Computed values

Calculations on a slab cut parallel to the (10-11) plane of SnMgP (thickness t ≈ 8 Å (ordered-cell indices)) with PBEsol yield a work function φ of 4.2 eV.